Calculated properties

## Rh$_{5}$Ga$_{2}$Si (space group Pbam)
DFT-r2SCAN results
number of electrons in occupied 3p states per Si atom: 2.6
Si 3p-band center vs. E$_{F}$ (occupied states): -4.53 eV

## BaMnSn$_{2}$F$_{8}$ (space group P-1)
DFT-HSE06 results
computed minimum direct band gap: 4.61 eV
computed electronic band gap E$_{g}$ with SOC included: 4.50 eV

## Zr$_{3}$ZnN (space group Pm-3m)
DFT-r2SCAN results
second-order elastic constant C$_{11}$: 276 GPa
second-order elastic constant C$_{12}$: 86.6 GPa
second-order elastic constant C$_{44}$: 65.8 GPa

## B6Co12Nd (space group No. 166)
DFT-r2SCAN results
second-order elastic constant C$_{11}$: 370 GPa
second-order elastic constant C$_{12}$: 149 GPa
second-order elastic constant C$_{13}$: 123 GPa
second-order elastic constant C$_{33}$: 395 GPa
second-order elastic constant C$_{44}$: 130 GPa
second-order elastic constant C$_{14}$: -19.9 GPa

## WNi2RhPt2 (space group Pmc21)
DFT-r2SCAN results
spontaneous magnetization: 0.064 T
spin polarization ratio at the Fermi level: -26 %

## Sr$_{2}$CuAu$_{4}$Ge$_{3}$ (space group P-4m2)
DFT-r2SCAN results
interband imaginary permittivity ε″ at 0.5 eV: 65
interband imaginary permittivity ε″ at 0.75 eV: 31
interband imaginary permittivity ε″ at 1 eV: 19
interband imaginary permittivity ε″ at 1.25 eV: 16
interband imaginary permittivity ε″ at 1.5 eV: 15
interband imaginary permittivity ε″ at 2 eV: 17

## NaNbN$_{2}$ (space group R-3m)
DFT-r2SCAN results
energy offset between the first and second valence bands: 0.00 eV

## Sr2Zn4Ga3Si (space group P-4m2)
DFT-r2SCAN results
number of electrons in occupied 3d states per Zn atom: 9.9
Zn 3d-band center vs. E$_{F}$ (occupied states): -7.47 eV
number of electrons in occupied 4s states per Ga atom: 1.6
Ga 4s-band center vs. E$_{F}$ (occupied states): -6.21 eV
number of electrons in occupied 4p states per Ga atom: 3.1
Ga 4p-band center vs. E$_{F}$ (occupied states): -2.38 eV

## RbCaBiI6 (space group P312)
r2SCAN+rVV10 results
average electron effective mass: 1.10 mₑ

## Y$_{5}$Rh$_{2}$In$_{4}$ (space group Pbam)
DFT-r2SCAN results
remark: metallic, and in good metals electrons carry most of the heat
bulk/shear modulus ratio: 1.88
longitudinal sound velocity: 4.26 km/s
sound velocity v$_{T}$ (shear mode): 2.37 km/s
average elastic wave velocity v$_{m}$: 2.64 km/s
Debye temperature: 273 K
minimum lattice thermal conductivity: 0.60 W/(m·K)

## Pd$_{5}$Cu$_{2}$Ag (space group I4/mmm)
DFT-r2SCAN results
Pd 4d PDOS at E$_{F}$ (states/eV/Pd atom): 0.78
Cu 3d PDOS at E$_{F}$ (states/eV/Cu atom): 0.13
Ag 4d PDOS at E$_{F}$ (states/eV/Ag atom): 0.065

## La2NiRh2Si3 (space group Amm2)
DFT-r2SCAN results
La 5d PDOS at E$_{F}$ (states/eV/La atom): 0.58
La 4f PDOS at E$_{F}$ (states/eV/La atom): 0.075
Ni 3d PDOS at E$_{F}$ (states/eV/Ni atom): 0.42
Rh 4d PDOS at E$_{F}$ (states/eV/Rh atom): 0.30
Si 3p PDOS at E$_{F}$ (states/eV/Si atom): 0.30